Computed values

Calculations on PbSnS2 (Amm2) (-0.5% biaxial strain in the (001) plane) with LDA (remark: doubtful: the gap is so narrow that the bands may be inverted) yield an electron effective mass m* of 0.20 m_e.